First-principles data

## H interstitial defect near the HfO$_2$–GaN(0001) interface, 1.2 Å into the GaN from interface 1, the Ga face, (0001), of GaN against HfO2, bonded to 1 N at charge +1, bonded to 1 Ga + 1 Hf at charge -1
TASK results
remark: one site in one model; its depth differs with its charge; the same calculation in HSE06 missed its lab check
transition level above valence band of GaN (+1/-1): 1.53 eV

## Ge on Ga's site with added H near the interface of Si3N4 on the polar faces of GaN, 3.2 Å into the GaN from interface 1, the Ga face, (0001), of GaN against Si3N4
hybrid DFT (HSE06) results
remark: one site in one model; the passivant doesn't stay bonded at the defect; this method missed its lab check
transition level above valence band of GaN (+2/0): 2.54 eV